Computed values

## Ta2O5 (P6/mmm)
DFT (r2SCAN) results
magnetic moment: 0.00 μB per atom